{"compound": "InMe3 adsorbed on fluorinated α-Al2O3(0001), with 15.3 bridging F per nm²", "system": "coverage 0.73 per nm², intact", "method": "RPA@PBEsol//r2SCAN+rVV10", "remark": "not checked against measurements", "binding energy to the surface (negative if bound) [eV]": -0.28}
{"compound": "atomic H adsorbed on α-cristobalite SiO2(101) with 2.4 OSiMe3 and 2.4 OH per nm²", "system": "coverage of 0.61 nm⁻²", "method": "ωB97M-V//r2SCAN+rVV10", "remark": "not checked against measurements; one of several forms of this termination; at best metastable, as a reacted form is lower in r2SCAN+rVV10", "binding energy to the surface (negative if bound) [eV]": 0.03, "energy of adsorption from half an isolated H2 molecule [eV]": 2.39}
{"compound": "SiMe3(NHSiMe3) adsorbed on Mo(110), with half a layer of O in threefold hollows (2×1)", "system": "0.89 intact molecules per nm²", "method": "rev-vdW-DF2", "remark": "not checked against measurements", "binding energy to the surface (negative if bound) [eV]": -0.77}
{"compound": "HfCp(NMe2)3 adsorbed on bare monoclinic HfO2(-111)", "system": "coverage 0.76 per nm², intact", "method": "RPBE-D3//r2SCAN+rVV10", "remark": "not checked against measurements", "binding energy to the surface (negative if bound) [eV]": -2.21}
{"compound": "atomic O adsorbed on β-Si3N4(0001) with 6.0 OH and 6.0 NH per nm²", "system": "coverage 0.67 per nm²", "method": "ωB97M-V//r2SCAN+rVV10", "remark": "not checked against measurements; the surface is metastable, as it has a lower form; a bond of the surface opens", "binding energy to the surface (negative if bound) [eV]": -2.38, "energy of adsorption from half an isolated O2 molecule [eV]": 0.29}
{"compound": "CpH/Ru(10-15)", "method": "RPBE//rev-vdW-DF2", "remark": "the same calculation in rev-vdW-DF2 missed its lab check", "ΔE_ads (negative for stable adsorption) [eV]": -1.61, "formation energy relative to CH4(g) and H2(g) [eV]": 4.89}
{"compound": "SiH3 adsorption on Si(100)-2×1 with a single Cl on each atom of every dimer", "system": "0.85 intact molecules per nm²", "method": "RPBE-D3//r2SCAN+rVV10", "remark": "not checked against measurements; a self-trapped state could be lower; the gap nearly closes, so it's sensitive to the cell and method; at best metastable, as a reacted form is lower in r2SCAN+rVV10", "binding energy to the surface (negative if bound) [eV]": -0.32}